DFT results

Formula; Symmetry; Case; Theory; DOS within ~0.4 eV of E_F [states/eV per atom]
Al₃RuHf₂; R-3m; Al_Ru⁰ defect, supercell of 24 atoms; MN15-L; 0.654